{"compound": "Ru2NbIn", "space_group": "#123", "method": "r2SCAN", "unscreened plasma energy of free electrons [eV]": 2.28, "least unscreened plasma energy over polarisations [eV]": 1.39, "lowest plasmon [eV]": 13.56, "sunlight absorbed by an opaque piece [%]": 45, "daylight through a 10 nm film [%]": 12, "width of hyperbolic range [eV]": 0.00}
{"compound": "Zr2Co3Si4", "space_group": "#64", "method": "r2SCAN", "unscreened plasma energy of free electrons [eV]": 2.93, "least unscreened plasma energy over polarisations [eV]": 2.38, "lowest plasmon [eV]": 19.83, "sunlight absorbed by an opaque piece [%]": 48, "daylight through a 10 nm film [%]": 29, "width of hyperbolic range [eV]": 0.00}
{"compound": "W2BeB", "space_group": "#38", "method": "r2SCAN", "unscreened plasma energy of free electrons [eV]": 6.06, "least unscreened plasma energy over polarisations [eV]": 5.34, "plasmonic quality −ε1/ε2 at 633 nm": 0.05, "sunlight absorbed by an opaque piece [%]": 40, "daylight through a 10 nm film [%]": 28, "width of hyperbolic range [eV]": 0.00}
{"compound": "Zr2Au6Al", "space_group": "#12", "method": "r2SCAN", "unscreened plasma energy of free electrons [eV]": 3.60, "least unscreened plasma energy over polarisations [eV]": 3.14, "lowest plasmon [eV]": 12.16, "sunlight absorbed by an opaque piece [%]": 45, "daylight through a 10 nm film [%]": 21, "width of hyperbolic range [eV]": 0.00}
{"compound": "Sc2Pd2In", "space_group": "P4/mbm", "method": "r2SCAN", "unscreened plasma energy of free electrons [eV]": 3.52, "least unscreened plasma energy over polarisations [eV]": 2.79, "lowest plasmon [eV]": 11.84, "plasmonic quality −ε1/ε2 at 633 nm": 0.23, "sunlight absorbed by an opaque piece [%]": 39, "daylight through a 10 nm film [%]": 28}
{"compound": "Hf2Rh5Pt", "space_group": "Pbam", "method": "r2SCAN", "unscreened plasma energy of free electrons [eV]": 5.30, "least unscreened plasma energy over polarisations [eV]": 5.15, "lowest plasmon [eV]": 10.27, "plasmonic quality −ε1/ε2 at 633 nm": 0.41, "sunlight absorbed by an opaque piece [%]": 40, "daylight through a 10 nm film [%]": 33}
{"compound": "Sr2Au3Al4Sn", "space_group": "#115", "method": "r2SCAN", "unscreened plasma energy of free electrons [eV]": 4.94, "least unscreened plasma energy over polarisations [eV]": 3.65, "lowest plasmon [eV]": 12.48, "plasmonic quality −ε1/ε2 at 633 nm": 0.44, "sunlight absorbed by an opaque piece [%]": 37, "daylight through a 10 nm film [%]": 30}
{"compound": "NaCl-type GdS", "method": "r2SCAN", "unscreened plasma energy of free electrons [eV]": 5.00, "lowest plasmon [eV]": 3.03, "width of clear window above plasmon [eV]": 0.68, "plasmonic quality −ε1/ε2 at 633 nm": 1.8, "sunlight absorbed by an opaque piece [%]": 31, "daylight through a 10 nm film [%]": 64}